Calculated properties

compound & symmetry & theory & result \\
\hline
C5H11Cl3GaN & P-1 & r²SCAN+rVV10 & elastic constant C24 0.3 GPa; elastic constant C25 1.6 GPa; elastic constant C26 0.1 GPa; elastic constant C34 1.6 GPa; elastic constant C35 -2.6 GPa; elastic constant C36 -0.1 GPa \\
Cr3Zn2MgO8 & R-3m & r²SCAN+U & elastic constant C11 333 GPa; elastic constant C12 137 GPa; elastic constant C13 116 GPa; elastic constant C33 305 GPa; elastic constant C44 70.1 GPa; elastic constant C14 18.9 GPa \\
Ca3Mn(SO4)2(OH)6·3H2O & P63/mmc & r²SCAN+U & elastic constant C11 84.6 GPa; elastic constant C12 33.1 GPa; elastic constant C13 38.6 GPa; elastic constant C33 136 GPa; elastic constant C44 33.5 GPa \\
Sc3GaO6 & R-3 & r2SCAN meta-GGA & elastic constant C15 15.1 GPa \\
Al2LaBa2P4 & C2/m & r²SCAN+rVV10 & elastic constant C46 -0.9 GPa \\
NbFe2MgO6 & P1 & r²SCAN+U & elastic constant C11 307 GPa; elastic constant C12 146 GPa; elastic constant C13 109 GPa; elastic constant C22 290 GPa; elastic constant C23 100 GPa; elastic constant C33 236 GPa \\
Ga5CuSc6 & Cmmm & r2SCAN meta-GGA & elastic constant C44 75.9 GPa; elastic constant C55 77.5 GPa; elastic constant C66 15.6 GPa \\
MgTe6O13 & R-3 & r2SCAN meta-GGA & elastic constant C15 -6.4 GPa \\
Ir2O5 & C2/c & r2SCAN meta-GGA & elastic constant C11 433 GPa; elastic constant C12 121 GPa; elastic constant C13 80.5 GPa; elastic constant C22 274 GPa; elastic constant C23 166 GPa; elastic constant C33 292 GPa \\
Zr3AuAl3Ge2 & P-62m & r2SCAN meta-GGA & elastic constant C11 174 GPa; elastic constant C12 128 GPa; elastic constant C13 91.3 GPa; elastic constant C33 201 GPa; elastic constant C44 74.8 GPa \\
Ni6FeSb & P4/mmm & r2SCAN meta-GGA & elastic constant C11 288 GPa; elastic constant C12 147 GPa; elastic constant C13 149 GPa; elastic constant C33 269 GPa; elastic constant C44 104 GPa; elastic constant C66 102 GPa \\
Ga3Au2PtMg3 & P-62m & r2SCAN meta-GGA & elastic constant C11 152 GPa; elastic constant C12 88.2 GPa; elastic constant C13 80.6 GPa; elastic constant C33 88.3 GPa; elastic constant C44 43.2 GPa \\
Zn(N3)2 (zinc azide) & P21/c & r²SCAN+rVV10 & elastic constant C46 0.9 GPa \\
Cu4P3Se4 & P-1 & r2SCAN meta-GGA & elastic constant C11 93.2 GPa; elastic constant C12 16.7 GPa; elastic constant C13 19.6 GPa; elastic constant C22 71.6 GPa; elastic constant C23 32.2 GPa; elastic constant C33 82.3 GPa \\
C7H5LaO7S & P-1 & r²SCAN+rVV10 & elastic constant C11 50.2 GPa; elastic constant C12 28.0 GPa; elastic constant C13 48.6 GPa; elastic constant C22 42.7 GPa; elastic constant C23 30.3 GPa; elastic constant C33 154 GPa \\
anapaite (Ca2Fe(PO4)2·4H2O) & - & r²SCAN+U & elastic constant C44 20.5 GPa; elastic constant C55 29.5 GPa; elastic constant C66 40.8 GPa; elastic constant C14 -2.5 GPa; elastic constant C15 -0.7 GPa; elastic constant C16 0.4 GPa \\